DFT results

[r2SCAN meta-GGA] Sr3MoO6 (R-3, No. 148), neutral interstitial Sr, 40-atom supercell, elemental reference states: formation energy = 0.22 eV
[r2SCAN meta-GGA] SrHfCu4Al2 (P-6m2), neutral Sr interstitial, 32-atom cell, from the pure elements: formation energy = 2.32 eV
[r2SCAN meta-GGA] Pt2Pd3 (I4/mmm, No. 139), neutral vacancy on the Pt sublattice, palladium-rich, 25 atoms/cell: formation energy = 1.14 eV
[HSE06 hybrid DFT] ScAlNb2O8 (Cm, No. 8), neutral interstitial Nb, 36-atom supercell, elemental reference states (remark: doubtful: the cell isn't fully relaxed): formation energy = 2.75 eV
[GAM] Rb2ThPbS4 (P2/m, No. 10), neutral vacancy on the S sublattice (next to 2 Pb, 3 Rb and 1 Th), 32-atom supercell, elemental reference states (remark: doubtful: it includes the strain energy of another functional's geometry): formation energy = 3.28 eV
[HSE06 hybrid DFT] Sr5Ca2 (C2/m), neutral Sr vacancy (site 3 of 3), 28-atom cell, Ca-rich (remark: doubtful: it includes the strain energy of another functional's geometry): formation energy = 1.09 eV
[SevenNet-l3i5 (machine-learned potential)] BaSrMgTaO6 (F-43m, No. 216), neutral vacancy on the O sublattice, 40-atom supercell, elemental reference states: formation energy = -0.33 eV
[r2SCAN meta-GGA] BaCuAs (P63/mmc, No. 194), neutral antisite As on the Cu sublattice, 24-atom supercell, elemental reference states: formation energy = 0.01 eV
[SCAN+rVV10] Sc2TiGa9 (P4/mmm, No. 123), neutral interstitial Sc, 24-atom supercell, elemental reference states (remark: doubtful: it includes the strain energy of another functional's geometry): formation energy = 2.21 eV
[MACE-MPA-0 (machine-learned potential)] Sr3TiAl2O9 (P-3m1, No. 164), neutral vacancy on the Sr sublattice (site 2 of 2), 45-atom supercell, elemental reference states: formation energy = 8.41 eV
[r2SCAN meta-GGA] Nb5S2 (P-1, No. 2), neutral vacancy on the S sublattice, niobium-rich, 28 atoms/cell: formation energy = 1.05 eV
[vdW-DF3-opt2] YScSn (P4/nmm, No. 129), neutral antisite Sc on the Sn sublattice, 24-atom supercell, elemental reference states (remark: doubtful: it includes the strain energy of another functional's geometry): formation energy = 3.03 eV
[r2SCAN meta-GGA] Ca4GaSb (P4/mmm, No. 123), neutral vacancy on the Sb sublattice, 24-atom supercell, elemental reference states: formation energy = 4.17 eV
[r2SCAN meta-GGA] ordered Ga0.25Al0.75As0.625Sb0.375 (Cm, No. 8), neutral antisite Sb on the As sublattice (site 3 of 5), 48-atom supercell, elemental reference states: formation energy = 0.74 eV
[r2SCAN+SOC] Sr2MgPd4Sb3 (P-4m2, No. 115), neutral vacancy on the Sb sublattice (5-fold site), 30-atom supercell, elemental reference states (remark: doubtful: it includes the strain energy of another functional's geometry): formation energy = 2.81 eV
[HSE06 hybrid DFT] Zr7C2N5 (P-1, No. 2), neutral antisite N on the C sublattice, 28-atom supercell, elemental reference states (remark: doubtful: it includes the strain energy of another functional's geometry): formation energy = -1.43 eV